Calculated properties

DFT (r2SCAN) run on AlP (F-43m) with Sn on 3.12% of the Al sites (7.6×10²⁰ cm⁻³), periodic array of neutral dopants, at the undoped r2SCAN lattice, no spin-orbit coupling (remark: not checked against measurements) finished: EF − EC (rigid-band approximation, undoped host at the same electron concentration) = 0.352 eV, Fermi-level density of states N(EF) for the same number of electrons in rigid host bands = 3.8e+21 per eV per cm³
HSE06 on r2SCAN geometries run on monoclinic β-Ga2O3 (C2/m) with 8.33% of the Ga atoms replaced by Ta (3.2×10²¹ cm⁻³), charge-neutral periodic doping, site bonded to 6 oxygen atoms, cell fixed to the undoped r2SCAN lattice, dopant site symmetry m, no spin-orbit interaction (remark: not checked against measurements; dopant states pin the Fermi level, so the carrier count is an estimate) finished: EF − EC (rigid-band approximation, undoped host at the same electron concentration) = 1.553 eV, Fermi-level density of states N(EF) for the same number of electrons in rigid host bands = 2.6e+21 per eV per cm³
DFT (r2SCAN) run on AlP (F-43m) at 6.25% Si occupancy of the Al site (1.5×10²¹ Si atoms per cm³), regularly spaced neutral dopants, constrained to the pristine r2SCAN cell, no SO coupling (remark: not checked against measurements) finished: EF − E_CBM of the pure host at equal electron concentration with a homogeneous compensating background charge = 0.521 eV
LAK on r2SCAN geometries run on P42/mnm SnO2 containing 5.7×10²⁰ Br atoms/cm³ in place of 1.04% of the O atoms, periodically arranged neutral dopants, cell fixed to the undoped r2SCAN one, site point group mm2, spin-orbit interaction omitted (remark: not checked against measurements; another form is close in energy, and other methods may prefer it) finished: EF − E_CBM of the pure host at equal electron concentration with a homogeneous compensating background charge = 0.862 eV